## third transition state in the aqueous cleavage of the B-O bond of B(OH)2-OSi(OH)3 (a cluster model of borosilicate glass) by acetic acid, 3 further explicit waters, etchant at 1 mol/L, associative path; at this point: B-O breaks
B3LYP-D4/C-PCM results
B-O bond distance (bond to the leaving group): 1.949 angstrom
imaginary frequency (absolute value): 189 cm^-1

## amorphous Al2O3 with 7.2 OH per nm², band of the O-H stretch of OH bonded to Al (3 modes per cell), 1.1 nm² cell
rev-vdW-DF2 results
remark: such values missed their lab check in r2SCAN+rVV10; one small patch, and a learned potential made the glass
intensity-weighted average harmonic wavenumber: 3744 cm^-1

## low-density a-InGaZnO$_4$ model with ρ = 5.53 g·cm⁻³, O atom (of a hydroxyl; neighbours Ga at 1.84 Å (which has 5 O), Zn at 1.95 Å (4 O); H at 0.962 Å; 0.96 Å from the defect) at interstitial H (charge -1; as a hydroxyl; nearest metals Ga at 2.4 Å, Zn at 2.5 Å, Ga at 2.7 Å, In at 2.9 Å and Zn at 3.0 Å)
HSE06 ΔSCF on r2SCAN geometries results
remark: a learned potential made the glass; metals trap two of the electrons, and in HSE06 such forms are almost never as stable as charge +1; includes a lasting rearrangement of the glass; without the cell's charged background, about 0.2 eV higher per unit of positive charge
oxygen 1s core-level binding energy minus its mean value in the film without defects: 1.47 eV

## bare Ag(111) surface, ordered monolayer of the thiol C6H6S (R-SH → RS* + ½ H2, R = phenyl), 4.63 molecules/nm², 2 per cell
optB88-vdW on rev-vdW-DF2 geometries results
remark: not checked against measurements; noisy by about 0.05 eV
WF of the uncoated surface: 4.79 eV

## polar orthorhombic HfO$_2$ (S.G. 29, Pca21), 3.12% O site vacancies, uncompensated, no external stress, supercell composition Hf$_{32}$O$_{62}$
HSE06 hybrid DFT results
remark: not checked against measurements
K$_{VRH}$: 214 GPa
shear modulus (Voigt–Reuss–Hill average): 117 GPa

## the aqueous reaction H2O2 + Al(OH)2(SbH2)(H2O) → H2O + Al(OH)2(OSbH2)(H2O), undissociated molecules at 1 mol/L in pure water, no explicit solvent
ωB97M-V/C-PCM//B3LYP-D4 results
remark: checked against only a few measurements
ΔG of reaction (25 °C): -412.2 kJ mol⁻¹

## single Ga atom on suspended single-layer 1T-HfSe$_2$ with one V_Se in the top face, saddle-point geometry for through-sheet diffusion
r2SCAN+rVV10 results
remark: the spin state depends on the k-mesh
μ_Ga (Hirshfeld): 0.14 μ_B
net spin moment: 1 μ_B

## hydrogenated amorphous silicon carbide (SiC:H) with 42% H (modelled as Si40C44H60), reaction Si-H + HCl → Si-Cl + H2 of one molecule with one Si-H bond, at one 1.51 Å bond picked as typical, with the attacked Si bonded to 1 H and 3 C, and the leaving H to 1 Si
PBE0-D3(BJ) on r2SCAN+rVV10 geometries results
remark: not checked against measurements; the glass is a bond-switching model
pre-reactive complex energy relative to the separated reactants (free molecule and empty glass): 0.03 eV

## biaxially strained H-covered Si(001)-(2×1), ε = −1.5%, reaction Si3H8(g) + H* → SiH3* + Si2H6(g) (exchange with a surface group; the molecule's Si atom gives one of its own H atoms to the leaving group, and takes the surface's) at a surface Si atom, surface supercell of 2.29 nm²
transition-state theory on rev-vdW-DF2//r2SCAN+rVV10 results
remark: not checked against measurements; a higher saddle may lie on the way
log10 of the reaction rate per free site in s⁻¹ from the gas at 1 Torr and 400 °C: -9.1
log10 of the reaction rate per free site in s⁻¹ from the gas at 1 Torr and 600 °C: -6.7
log10 of the reaction rate per free site in s⁻¹ from the gas at 1 Torr and 800 °C: -5.1
log10 of the reaction rate per free site in s⁻¹ from the gas at 1 Torr and 1000 °C: -4.0
common logarithm of the rate constant in s⁻¹ for the adsorbed reactant to cross the barrier at 400 °C: 0.0
common logarithm of the rate constant in s⁻¹ for the adsorbed reactant to cross the barrier at 600 °C: 3.0

## aqueous conversion of [TiF(H2O)5]³⁺ (octahedral, singlet) to [TiF(H2O)7]³⁺ (dodecahedral, singlet), water in the balanced reaction taken as liquid
LC-ωPBE-D3(BJ)/SMD//B3LYP-D4 with no outer waters results
remark: not checked against measurements
change in standard Gibbs free energy at 25 °C: 37.6 kJ mol⁻¹

## gaseous Ru(MeCp)H, name: hydrido(methylcyclopentadienyl)ruthenium
ωB97M-V without VV10//ωB97X-D3(BJ) results
remark: not checked against measurements
mean static electronic polarizability ⟨α⟩: 14.9 Å^3

## dissociative electron attachment to gas-phase SiH$_3$(NH$_2$) producing SiH$_3$⁻ and NH$_2$
B2GP-PLYP-D3(BJ)//ωB97X-D3(BJ) results
remark: not checked against measurements
thermochemical threshold at 0 K: 3.06 eV

## 2H-MoTe2 (P63/mmc) with P on 6.25% of the Te sites (1.6×10²¹ cm⁻³), bulk layered crystal, periodic array of neutral dopants, at the undoped r2SCAN+rVV10 lattice, no spin-orbit coupling
HSE06 on r2SCAN+rVV10 geometries results
remark: not checked against measurements; its carriers are neither clearly free nor bound
band velocity relative to the undoped band's (corrected for the array's band folding, valence band, at the level that one hole per dopant would reach): 1.03
Bloch character retained by the unfolded valence band at the energy to which one hole per dopant would empty it: 85 %
share of the band on P (valence band, at the level that one hole per dopant would reach): 1.7 %
share of the band on the replaced atom before doping (valence band, at the level that one hole per dopant would reach): 1.2 %

## gas-phase dissociation GeCl2(thf) → GeCl(thf) + Cl, thf: tetrahydrofuran
r2SCAN-D4//ωB97X-D3(BJ) results
remark: not checked against measurements
D_0: 4.17 eV

## Gd–Sc co-doped polar o-phase Hf$_{0.5}$Zr$_{0.5}$O$_2$ (Pca2_1) with Gd on 3.12% and Sc on 3.12% of cation sites, compensated by vacancies on 1.56% of O sites, cell and ions relaxed to zero stress, single Hf$_{15}$Zr$_{15}$GdScO$_{63}$ SQS cell, single-domain state, 1 along the long axis, 3 along P measured from the fluorite phase
DFT-LDA results
remark: not checked against measurements
e33: -1.55 C/m²
e31: -0.82 C/m²
e32: -1.56 C/m²
e15: -0.07 C/m²
e24: 0.72 C/m²

## amorphous In-Ga-Zn-O (In:Ga:Zn = 2:1:2), O atom (bonded to 2 In and 2 Ga; 3.59 Å from the defect) at interstitial H (charge -1; as H on metal; nearest metals Ga at 1.7 Å, Ga at 1.8 Å, In at 2.7 Å, Zn at 3.0 Å and Ga at 3.3 Å)
LAK on r2SCAN geometries results
remark: such values missed their lab check; a learned potential made the glass; usually not the lowest form at this charge; the sign means little, as η is near 1
¹⁷O C_Q: 1.94 MHz

## MgPd$_5$P (space group P4/mmm)
LAK results
remark: not checked against measurements
combined area of the spin-up and spin-down Fermi surfaces: 17.0 Å⁻²
mean Fermi velocity v$_F$: 6.77 ×10⁵ m/s
electronic density of states at the Fermi energy, N(E$_F$): 0.249 states/(eV atom)

## amorphous In2O3, In atom (bonded to 5 O; to 6 O without the defect; 3.43 Å from the defect) at an O vacancy holding two H (charge 0; as two H on metals; the missing O was bonded to 4 In; nearest metals In at 1.8 Å, In at 2.4 Å, In at 2.5 Å, In at 3.1 Å and In at 3.7 Å)
LAK on r2SCAN geometries results
remark: such values missed their lab check, which had only other elements; a learned potential made the glass
C_Q (e²qQ/h) of ¹¹⁵In: 176 MHz

## a-SiO$_2$ with 4.1 Si-CH$_3$ groups/nm², etch step (*O)3Si(CH3) + HF(g) + H2O(g) → (*O)2SiF(CH3) + *OH + H2O(g) (HF breaking the Si-O back bond, with H2O as the proton's relay), surface Si with pre-reaction bonds to O of 1.62, 1.64 and 1.67 Å and to C of 1.85 Å, of which the 1.62 Å one breaks, lateral cell area 1.45 nm²
HSE06-D3(BJ)//r2SCAN+rVV10 results
remark: may include the release of crowding strain; one patch of a glass that a learned potential made; one site of one small amorphous model
theoretical E$_g$ (thin slab with surface states, after the step, any gaseous product desorbed): 6.55 eV
vacuum-referenced energy of the slab's highest occupied state after reaction and desorption of any volatile product: -7.56 eV
slab LUMO energy vs. vacuum after reaction, with any gas-phase product removed: -1.01 eV

## decomposition of adsorbed CCHCHCO to adsorbed CHCHC and adsorbed CO on the Ru(10$\bar{1}$1) surface
rev-vdW-DF2 results
remark: not checked against measurements
ΔE of reaction with adsorbates at infinite separation: -0.43 eV

## hydrogenated amorphous silicon carbon nitride (SiCN:H) with 39 at.% H (model composition Si$_{36}$N$_{22}$C$_{28}$H$_{54}$), reaction Si-H + CH3OH → Si-OCH3 + H2 of one molecule with one Si-H bond, at the bond giving the lowest saddle point located
r2SCAN on r2SCAN+rVV10 geometries results
remark: barely checked against measurements; the glass is a bond-switching model; probably about 0.2 eV too low, to judge by coupled cluster on molecules
activation energy E$_a$ from the lowest-energy pre-reaction state at the bond: 1.53 eV

## layered hexagonal (held flat) AlN with B on 16.7% of the cation sites, with the dopants confined to every second basal plane, stress-free, Al40B8N48 cell
DFT-LDA results
remark: not checked against measurements
unit-cell parameter a: 3.191 angstrom
c: 4.174 angstrom

## the gas-phase dissociative electron attachment e⁻ + CdH2 → CdH + H⁻
B2GP-PLYP-D3(BJ)//ωB97X-D3(BJ) results
remark: not checked against measurements
thermochemical threshold at 0 K: 2.42 eV

## isolated neutral Se–Mo diatomic system, lowest-energy electronic solution found
scalar-relativistic r2SCAN results
HOMO level at 2.2 Å separation: -4.42 eV